{"formula": "TaLaAs", "sg": "P4/nmm, no. 129", "xc": "optB88-vdW", "remark": "doubtful", "DOS within ~0.2 eV of E_F [states/eV per atom]": 0.813}
{"formula": "BaLu2Se4", "sg": "Fd-3m", "xc": "PBEsol", "formation energy from the elements [eV/atom]": -1.77}
{"formula": "MgPdCuGe", "sg": "F-43m", "xc": "PBEsol", "wavenumber of the lowest-lying optical phonon at the Brillouin zone centre (negative if imaginary) [cm^-1]": 95.05}
{"formula": "InSi2", "sg": "R-3m, no. 166", "case": "on the lattice of InGa2", "xc": "LDA", "DOS within ~0.2 eV of E_F [states/eV per atom]": 0.474, "Fermi velocity averaged over the Fermi surface [10⁵ m/s]": 8.336}